Calculated properties

crystal & symmetry & method & net magnetization [μB/atom] \\
\hline
Sr2Ni2GeP & Pnma, No. 62 & r2SCAN+rVV10 & 0.00 \\